Formula, Symmetry, Method, Remark, Energy relative to the composition-weighted average of Pb₂TeBr₂ and Pb₂TeCl₂ in their R-3m forms [meV per atom]
Pb4Te2Br3Cl, Cm, LDA (VWN), doubtful: it includes the strain energy of another functional's geometry, 1.117
ordered Pb₂TeBr₀.₅Cl₁.₅, Cm, LDA (VWN), doubtful: it includes the strain energy of another functional's geometry, 1.185